{"compound": "Ba2PdZn6Al", "space_group": "R-3m, No. 166", "method": "r2SCAN meta-GGA", "N(EF) [per eV per atom]": 0.48}